With r²SCAN, we obtain for the Te_Sb defect (site 2 of 3) in As1 Ga3 In1 Sb3 (No. 6) (substituted fraction x = 1/12) a calculated occupied-unoccupied gap of 0.000 eV. Calculations on Pt1 Si2 V2 (No. 127) with rMS-RPBEl yield a near-Fermi-level density of states (DOS, window half-width ≈ 0.4 eV) of 0.692 states/eV per atom. With vdW-DF3-opt2, we obtain for the v_Ag (q = 0) defect (next to 6 Ag, 4 Au and 2 Pt) in Ag2 Au1 Pt1 (No. 25) (periodic cell with 32 atoms) a near-Fermi-level density of states (DOS, window half-width ≈ 0.4 eV) of 0.406 states/eV per atom. With HISS+SOC, we obtain for the (101) surface of Cs2RuO2Cl4 (I4/mmm) (11.6 Å film) a calculated Eg^dir of 3.961 eV. Calculations on Ni5 Ti3 (No. 123) with GGA-PBEsol yield a bulk modulus of 189 GPa. Calculations on the Pd3 Sc2 Zr1 (110) surface (No. 123) (6.8-Å-thick slab) with PET-OMAD-S (machine-learned potential) yield a surface energy of 1.28 J m⁻². With r²SCAN, we obtain for the B_S defect (6-fold site) in Nb3 S4 (No. 176) (substituted fraction x = 1/16) a near-Fermi-level density of states (DOS, window half-width ≈ 0.4 eV) of 0.400 states/eV per atom. Calculations on HfZr3Pd2 (P4mm) with PET-MAD-S 1.6 (machine-learned potential) yield a lowest Γ-point phonon frequency excluding acoustic modes (imaginary reported as negative) of 67.92 cm⁻¹.